Crystal, Space group, Method, Result
NNb2O5Sr2, No. 123, DFT (r2SCAN), mean interband ε″ (800–2500 nm) 0.17
La2RhAuC, P4/mmm, DFT (r2SCAN), free-carrier plasma energy without interband screening 4.25 eV; smallest principal value of unscreened ħω_p 4.07 eV; energy of the lowest plasmon mode 7.90 eV; absorptance averaged over the solar spectrum in the opaque limit 46 %; daylight transmittance of a 10 nm film 31 %; hyperbolic spectral bandwidth Δ(ħω) 0.00 eV
PaS8Sb3Tl3, No. 166, r2SCAN+rVV10, principal component of the electric field gradient at the thallium site -7.93 ×10²¹ V/m²; electric field gradient asymmetry η at the thallium nucleus 0.60; principal component of the electric field gradient at the antimony site 3.44 ×10²¹ V/m²; electric field gradient asymmetry η at the antimony nucleus 0.86; absolute value of eQV_zz/h at the antimony nucleus 45.1 MHz; highest Sb NQR frequency 12.2 MHz
EuIn7Pd2, No. 139, DFT (r2SCAN), atomic volume 23 Å3/atom
ordered Hf0.5Zr1.5Cu, No. 99, DFT (r2SCAN), wavelength of the dip in reflectivity 570 nm; R at the reflectance dip 53 %
CsBrO3, R3m, r2SCAN shifted to the HSE06 gap, energy at which direct absorption first reaches 1 per micrometre 5.63 eV; calculated blueshift of the absorption onset from the bandgap 0.00 eV; energy at which direct absorption first reaches 10 per micrometre 5.87 eV; direct absorption coefficient at 589 nm 0.00 per μm; ideal solar cell efficiency for a 0.5 μm thick absorber with direct absorption only 0.0 %
C3GeTi6, No. 11, DFT (r2SCAN), free-carrier plasma energy without interband screening 2.15 eV; smallest principal value of unscreened ħω_p 1.51 eV; energy of the lowest plasmon mode 20.00 eV; absorptance averaged over the solar spectrum in the opaque limit 48 %; daylight transmittance of a 10 nm film 29 %; hyperbolic spectral bandwidth Δ(ħω) 0.00 eV
AlB3EuO7, No. 67, DFT (r2SCAN), atomic volume 9 Å3/atom